{"formula": "hydrogen interstitial (H_i) in a-In-Ga-Zn-O with In:Ga:Zn = 2:1:1", "case": "S7 (171-atom structural model)", "xc": "r2SCAN meta-GGA", "remark": "a learned potential made the glass; not checked against measurements", "arithmetic mean of the energies at all O sites, relative to the lowest-energy form found, at charge +1 [eV]": 0.78, "σ_E over all O sites, q = +1 [eV]": 0.35}